formula  space group  functional  remark  net moment [μB per atom]
cobalt carbide CoC4  P-3m1, trigonal  r2SCAN+rVV10  the magnetic order is undecided  0.3
rhodium gallium phosphide RhGa3P2  C2/m, monoclinic  r2SCAN+rVV10  -  0.0
aluminum boride Al2B  P-1, triclinic  r2SCAN meta-GGA  -  0.0
Mg-W-Fe compound Mg2WFe  Cmcm, orthorhombic  r2SCAN meta-GGA  -  0.0
copper magnesium indium selenide CuMg2InSe4  I-42m, tetragonal  r2SCAN meta-GGA  -  0.0
GeSeS  R-3m, rhombohedral  r2SCAN+rVV10  -  0.0
Ti2CuSbO6  Pbca, orthorhombic  r2SCAN+rVV10  -  0.0
BPTeSe3  P1, triclinic  r2SCAN+rVV10  the magnetic order is undecided  0.0
Cu2Co5O8  P-3m1  r2SCAN+U  -  0.3
manganese nickel silicide Mn3NiSi4  R3, rhombohedral  r2SCAN meta-GGA  -  0.6
indium sulfide In2S3  R-3c, rhombohedral  r2SCAN meta-GGA  -  0.0
iron oxide FeO  C2/m, monoclinic  r2SCAN meta-GGA  -  0.0
manganese vanadium tungsten oxide Mn2VWO6  P1, triclinic  r2SCAN+U  -  0.7
Co2TiIn  Pmma  r2SCAN meta-GGA  the magnetic order is undecided  0.6
SrCu3SbO5  Pmmm  r2SCAN meta-GGA  -  0.0
Bi2CdSe4  R-3m  r2SCAN+rVV10  -  0.0